Calculated properties

## CoNiB2 (space group Amm2), carbon substituting for boron (C_B) (next to 2 B), 25% C
PBE results
remark: doubtful: the average over energy may be far from the value at the Fermi level itself, and can even change the other way
density of states within about 0.4 eV of the Fermi energy: 0.478 states/eV per atom

## FePdSi4 (space group R-3m), silver substituting for palladium (Ag_Pd), 1 in 4
r2SCAN results
density of states within about 0.4 eV of the Fermi energy: 0.310 states/eV per atom

## YMgBiSb (space group P4/nmm), neutral yttrium-site vacancy (V_Y), 32-atom cell
PBE results
remark: doubtful
density of states within about 0.4 eV of the Fermi energy: 0.385 states/eV per atom

## NbSTe (space group R3m)
r2SCAN+D3(BJ)-ATM results
remark: doubtful
density of states within about 0.4 eV of the Fermi energy: 0.715 states/eV per atom

## CsCl-type MnHg (space group Pm-3m), neutral manganese-site vacancy (V_Mn), 32-atom cell
r2SCAN results
density of states within about 0.4 eV of the Fermi energy: 0.475 states/eV per atom
spin polarization ratio near the Fermi energy: -2.32 %
net spin magnetic moment per cell: 4.312 μ_B
largest atomic spin magnetic moment: 4.295 μ_B

## WMo3S4Te4 (space group Pm), phosphorus substituting for sulfur (P_S) (site 3 of 4), 25% P
optB88-vdW results
remark: doubtful: the average over energy may be far from the value at the Fermi level itself, and can even change the other way
density of states within about 0.4 eV of the Fermi energy: 0.405 states/eV per atom

## ZrSi2 (space group Cmcm), neutral B interstitial, 30-atom cell
LDA results
density of states within about 0.4 eV of the Fermi energy: 0.374 states/eV per atom

## In4NAs2Sb (space group Pmm2), C substituting for As (site 1 of 2), 25% C
r2SCAN results
density of states within about 0.4 eV of the Fermi energy: 0.178 states/eV per atom